First-principles data

At the DFT (PBE) level, rhombohedral VCrTe₃ (space group R3̄, no. 148) shows a density of states within about 0.4 eV of the Fermi energy of 0.717 states/eV per atom, a spin polarisation near the Fermi level of 78.33 % and a max. atomic spin moment m_s of 3.160 Bohr magnetons. At the DFT (PBEsol) level, Ru substituting for Fe (next to 8 Fe and 4 Pt) in Fe6PtPd (space group P4/mmm) (4.17% Ru) shows a density of states within about 0.4 eV of the Fermi energy of 1.173 states/eV per atom, a spin polarisation near the Fermi level of -31.67 %, a total spin moment m_s of the cell of 61.94 Bohr magnetons and a max. atomic spin moment m_s of 2.709 Bohr magnetons. At the DFT (PBE) level, InGaAsSb (space group P3m1) (under +0.5% of biaxial strain in the (0001) plane (on the ordered crystal's own axes)) shows a density of states within about 0.4 eV of the Fermi energy of 0.136 states/eV per atom. At the r2SCAN+rVV10 level, a bismuth-for-selenium substitution in monoclinic HfTiSe₂Te₂ (space group P2/m, no. 10) (1 in 8) shows a density of states within about 0.4 eV of the Fermi energy of 0.399 states/eV per atom. At the r2SCAN meta-GGA level, Ag substituting for Zn in NiZnSn2 (space group P-3m1) (under -2% of biaxial strain in the (0001) plane, 25% Ag) shows a density of states within about 0.4 eV of the Fermi energy of 0.373 states/eV per atom. At the optB88-vdW level, B6N3AsP2 (space group Cm) shows a density of states within about 0.4 eV of the Fermi energy of 0.026 states/eV per atom. At the DFT (PBE) level, an aluminum-for-nickel substitution (site 5 of 7) in monoclinic MnFe₂Pd₂Ni₇ (space group Pm, no. 6) (7.14% Al) shows a density of states within about 0.4 eV of the Fermi energy of 0.829 states/eV per atom, a spin polarisation near the Fermi level of -44.27 %, a total spin moment m_s of the cell of 27.59 Bohr magnetons and a max. atomic spin moment m_s of 3.533 Bohr magnetons. According to r2SCAN+rVV10, a copper-for-germanium substitution (site 1 of 2) in monoclinic SnGe₂Sb₂Te₆ (space group Cm, no. 8) (1 in 6) has a density of states within about 0.4 eV of the Fermi energy of 0.159 states/eV per atom.